Simulation summary

Q: What does HSE06 on r²SCAN geometries give for an O atom (bonded to 2 Ga and 1 Zn; 2.80 Å from the defect) at an O vacancy holding two H (charge +2; as one H on metal and a hydroxyl; the missing O was bonded to 2 Ga and 1 Zn; nearest metals Ga at 1.8 Å, Ga at 1.9 Å, Zn at 3.2 Å, Ga at 3.4 Å and Ga at 3.5 Å) in amorphous gallium-zinc oxide (2:1 Ga:Zn) (remark: such values missed their lab check; a learned potential made the glass)?
A: The quadrupole coupling C_Q of ¹⁷O is 4.25 MHz.

Task: estimate the transition-state theory with Eckart tunneling on PW6B95-D3(BJ)//ωB97X-D3(BJ) result for the gas-phase protolysis TiCp(OH)Cl2 + H2O → TiCp(OH)2Cl + HCl (remark: the same calculation in ωB97M-V missed its lab check on rates).
Answer: log10 of the rate constant in cm³ molecule⁻¹ s⁻¹ (100 °C, high-pressure limit) -19.5, log10 of the rate constant in cm³ molecule⁻¹ s⁻¹ (200 °C, high-pressure limit) -18.4, log10 of the rate constant in cm³ molecule⁻¹ s⁻¹ (300 °C, high-pressure limit) -17.7 and log10 of the rate constant in cm³ molecule⁻¹ s⁻¹ (400 °C, high-pressure limit) -17.2

Task: estimate the rev-vdW-DF2//r²SCAN+rVV10 result for the removal of one surface atom as RuI4(g) on initially unpassivated ruthenium (0001) surface with iodine adsorbed to an areal density of 5.3 atoms/nm² (periodic surface cell, 0.76 nm² in area) (remark: not checked against measurements; an upper bound).
Answer: removal energy (at the easiest site found, with any ligands taken from the surface) 11.79 eV

Q: What does DFT-r2SCAN give for C(O) in YAG (yttrium aluminum garnet)?
A: The unpaired electrons (charge +6) is 0.0.